Calculated properties

Within DFT-PBEsol, a (110) slab of SnAg (I4/m) (22.5 Å thick film) is found to have a surface energy of 0.48 J/m2. The (110) surface of HfZrAuAg (P4mm) (4.9 Å film) was studied in SCAN+rVV10 (remark: doubtful: it includes the strain energy of another functional's geometry), where its surface energy equals 1.76 J/m2. Within BLYP, a (10-10) slab of Sn3IrLa3Ge2 (P-62m) (13.2 Å thick film) (remark: doubtful: it includes the strain energy of another functional's geometry) is found to have a surface energy of 0.34 J/m2. A (101) slab of ZnMg4Sr5 (P4/mmm) (4.0 Å thick film) was studied in BEEF-vdW (remark: doubtful: it includes the strain energy of another functional's geometry), where its surface energy equals 0.59 J/m2. Within DFT (LDA), the (001) surface of LaVO4 (I41/a) (8.9 Å film) (remark: doubtful: it includes the strain energy of another functional's geometry) is found to have a surface energy of 0.87 J/m2. Within DFT (LDA), a (010) slab of HfTl2Se3 (P21/m) (4.0 Å thick film) (remark: doubtful: it includes the strain energy of another functional's geometry) is found to have a surface energy of 0.41 J/m2. Within DFT-PBEsol, a (001) slab of CuNi (I41/amd) (12.2 Å thick film) is found to have a surface energy of 2.31 J/m2. Within SevenNet-l3i5+D3(BJ) (machine-learned potential), the (110) surface of CsIF (I4/mmm) (9.3 Å film) is found to have a surface energy of 0.16 J/m2. A (110) slab of Cr4V5 (I4/mmm) (12.3 Å thick film) was studied in DFT-HSE06 (remark: doubtful: it includes the strain energy of another functional's geometry), where its surface energy equals 3.12 J/m2. The (001) surface of Zr2MoSi6 (C222) (13.4 Å film) was studied in HISS+SOC (remark: doubtful: it includes the strain energy of another functional's geometry), where its surface energy equals 1.91 J/m2. The (10-10) surface of YPo (Fm-3m) (7.6 Å film) was studied in r2SCAN+D3(BJ)-ATM+SOC (remark: doubtful: it includes the strain energy of another functional's geometry), where its surface energy equals 0.72 J/m2. The (110) surface of L10 CoNi (P4/mmm) (3.4 Å film) was studied in DFT-PBEsol, where its surface energy equals 2.73 J/m2.